{"formula": "clean amorphous InGaZnO₄ surface", "case": "C atom (bonded to H, 2 C and Zr; one of 5 alike) of intact adsorbed ZrCp(NMe2)3, coverage 0.86 × 10¹⁴ cm⁻²", "xc": "r2SCAN on r2SCAN+rVV10 geometries", "remark": "one small patch, and a learned potential made the glass; at best metastable, as a reacted form is lower", "Q_Bader of C (ground state) [e]": -0.22, "QTAIM charge of C in the presence of the core hole, including the hole's charge [e]": -1.25, "adsorbate's uptake of Bader electrons in response to core ionisation (overstates the charge transfer)": 0.15}